In3Al2N3P2 in R3m | TASK | density of electronic states g(E) within roughly 0.2 eV on either side of the Fermi level 0.052 states/eV per atom